Simulation summary

When NbSbTi₂ (110) (space group P4/mmm, No. 123) (9.7 Å film) is calculated with HSE06, the average DOS within approximately ±0.2 eV of the Fermi level is 0.595 states/eV per atom.